First-principles data

Task: estimate the r2SCAN meta-GGA result for Ni₃(O₂)₄ (R3̄).
Answer: enthalpy of formation -0.56 eV atom⁻¹